[ωB97M-V//ωB97X-D3(BJ)] gas-phase dissociative electron attachment e⁻ + ZrCl(OMe)2 → Zr(OMe)2⁻ + Cl (remark: not checked against measurements): 0 K thermochemical limit for the reaction = 4.81 eV
[r2SCAN-D4//ωB97X-D3(BJ)] gas-phase dissociative ionization e⁻ + BH2(OiPr) → BH(OiPr)⁺ + H + 2 e⁻ (remark: not checked against measurements): 0 K thermochemical limit for the reaction = 10.36 eV